formula, space group, theory, result
ScTeCl, Pmmn, r²SCAN+rVV10, electron mass within layers 1.1 m_e; electron density of states mass 2.6 m_e; effective density of conduction states at 300 K 1.1e+20 per cm³; distance to the next conduction band 0.00 eV; hole mass 0.37 m_e; hole mass within layers 0.25 m_e
KC4O3SF9, P-1, r²SCAN+rVV10, electron mass within layers 2.2 m_e; electron density of states mass 3.1 m_e; effective density of conduction states at 300 K 1.4e+20 per cm³; distance to the next conduction band 0.01 eV; hole mass 18 m_e; hole mass within layers 12 m_e
ScPaTe4, C2/m, r²SCAN+rVV10, electron mass within layers 7.0 m_e; electron density of states mass 14 m_e; effective density of conduction states at 300 K 1.4e+21 per cm³; distance to the next conduction band 0.03 eV; hole mass 0.70 m_e; hole mass within layers 0.70 m_e
NaP15, P-1, r²SCAN+rVV10, electron mass within layers 0.92 m_e; electron density of states mass 1.9 m_e; effective density of conduction states at 300 K 6.7e+19 per cm³; distance to the next conduction band 0.04 eV; hole mass 2.3 m_e; hole mass within layers 2.0 m_e
C4H6CuO6, P21/c, r²SCAN+rVV10, electron mass within layers 17 m_e; electron density of states mass 11 m_e; effective density of conduction states at 300 K 9.3e+20 per cm³; distance to the next conduction band of its spin 0.00 eV; distance to the conduction bottom of the other spin 2.78 eV; hole mass 9.1 m_e
Mn(HSO4)2·H2O, P21/c, r²SCAN+U+rVV10, electron mass within layers 0.52 m_e; electron density of states mass 0.52 m_e; effective density of conduction states at 300 K 9.4e+18 per cm³; distance to the next conduction band of its spin 0.43 eV; hole mass 8.3 m_e; hole mass within layers 5.5 m_e
Ge3As2P, C2/m, r²SCAN+rVV10, electron mass within layers 0.34 m_e; electron density of states mass 0.81 m_e; effective density of conduction states at 300 K 1.8e+19 per cm³; distance to the next conduction band 0.11 eV; hole mass 0.35 m_e; hole mass within layers 0.63 m_e
Lu2S2BrCl, Pmm2, r²SCAN+rVV10, electron mass within layers 0.64 m_e; electron density of states mass 0.82 m_e; effective density of conduction states at 300 K 1.9e+19 per cm³; distance to the next conduction band 0.11 eV; hole mass 0.81 m_e; hole mass within layers 0.54 m_e